r²SCAN+rVV10 run on HF adsorbed on Ru(0001)-(2×2)-O with 0.25 ML O in hcp hollows, molecularly adsorbed at 0.99 per nm² finished: shortest bond length between an F atom of the adsorbate and an Ru atom of the surface = 2.40 Å, minimum H-bond length, adsorbate F-H···O (H···acceptor distance) = 1.83 Å, largest change in F–H bond distance upon adsorption = 0.030 Å
r²SCAN+rVV10 run on HF/RuAl(110), clean surface, molecularly adsorbed at 1.00 per nm² (remark: at best metastable, as a reacted form is lower in r2SCAN+rVV10) finished: shortest bond length between an F atom of the adsorbate and an Ru atom of the surface = 2.54 Å, largest change in F–H bond distance upon adsorption = 0.027 Å